| Formula | Symmetry | Theory | Remark | Result |
|---|---|---|---|---|
| Mg2YNbO6 (magnesium yttrium niobium oxide) | R3 | r2SCAN | - | atomic volume 11.6 Å^3/atom |
| Sc2VZnN (scandium vanadium zinc nitride) | P4/mmm | N12 | - | total magnetic moment per atom 0.22 μ_B/atom |
| Cs3RbAu2P2 (cesium rubidium gold phosphide) | Pm | PBEsol | doubtful | average ε∞ 7.374; directionally averaged long-wavelength refractive index 2.716 |
| TiMoSi (titanium molybdenum silicide) | Fmmm | PBEsol | without LO-TO splitting | highest-frequency Γ mode without LO–TO splitting 472 cm^-1 |